Calculated properties

Crystal; Space group; System; experimental value; Functional; Remark; Formation energy [eV atom⁻¹]
Cd2STe2Zn; Imm2; -; -; DFT-LDA; -; -0.44
LiGaTe2; R3m; -; -; DFT (PBEsol); -; -0.49
GaInS3; Cm; -; -; DFT (PBE); -; -0.54
ordered W0.5Mo0.5Si2; Cmme; -; -; DFT (PBEsol); -; -0.53
ordered Si2.5Sn0.25Ge0.25C2; P1; -; -; RPBE; doubtful: it includes the strain energy of another functional's geometry; 0.23
YNbO4; P21; -; -; r²SCAN+D3(BJ)-ATM; -; -3.39
ordered ZrSnSe0.5S3.5; -; 2D sheet; -; DFT-LDA; doubtful: it includes the strain energy of another functional's geometry; -0.96
CGe4PbSi3Sn; Cm; -; -; PET-MAD-S 1.6 (machine-learned potential); -; 0.32
C2NTa3; R32; -; -; LAK; -; -0.57
MoO9W2; P-3m1; -; -; optB88-vdW; -; -2.29
ordered Mg0.5Cd0.5S0.25Se0.25Te0.5; Pmm2; -; -; LAK; doubtful: it includes the strain energy of another functional's geometry; -0.95
SSeZr; P3m1; 2D sheet, 1 layer; -; DFT-LDA; doubtful: it includes the strain energy of another functional's geometry; -1.47
CoCu; P-6m2; -; -; DFT (PBE); -; 0.15
ordered LiTa0.5Nb0.5S3; R3; -; -; DFT (PBEsol); -; -1.06
C11b AlCr2; -; -; formation enthalpy = -32.7 kJ/mol (C11); DFT-LDA; doubtful: it includes the strain energy of another functional's geometry; -0.11
Cs3LaLu2S6; C2/m; -; -; DFT (PBEsol); -; -1.87
ZrTi4N5; C2/m; -; -; BLYP; doubtful: it includes the strain energy of another functional's geometry; -1.84
NaS2Y; R-3m; -; -; DFT (PBE); -; -1.87
ordered Mg0.25Cd0.5Zn0.25S; I-4; -; -; PET-OMat-S (machine-learned potential); -; -0.88
MoN2Ti3; Imm2; -; -; DFT (r2SCAN); -; -1.19
Mo3WTe8; -; sheet; -; DFT (PBE); doubtful; -0.23
CdHgSe3Zn; P3m1; -; -; PW91; doubtful: it includes the strain energy of another functional's geometry; -0.50
Sc2YN3; I4/mmm; -; -; DFT (PBE); doubtful: it includes the strain energy of another functional's geometry; -2.01
hexagonal Ni3Sn; -; -; formation enthalpy = -24.6 kcal/mol (MgCd3 type, 298 K); DFT (PBEsol); -; -0.21
Ba3Ge2; P43212; -; -; DFT (PBE); doubtful: it includes the strain energy of another functional's geometry; -0.53
Fe2O3; R-3c; -; formation enthalpy = -824.25 kJ/mol, or -1.7086 eV/atom (298.15 K); DFT-LDA; doubtful: it includes the strain energy of another functional's geometry; -1.65
IrO8Pt2Rh; Pmmm; -; -; MACE-MPA-0 (machine-learned potential); -; -0.78
Al6FeMo; C2/m; -; -; SevenNet-l3i5 (machine-learned potential); doubtful: it relaxed to a cell whose proportions differ from the given one's by over 8%; -0.26
ordered Ga0.5Al0.5P; Pm; -; -; DFT (PBE); doubtful: it includes the strain energy of another functional's geometry; -0.52
ScAlO3; R3c; -; -; DFT (r2SCAN); doubtful: it includes the strain energy of another functional's geometry; -3.52
Cs2Pd3S4; Fmmm; -; -; DFT (PBEsol); -; -0.81
β-HgS; -; -; formation enthalpy = -53.6 kJ/mol (metacinnabar, 298.15 K); PET-OMat-S+D3(BJ) (machine-learned potential); -; -0.19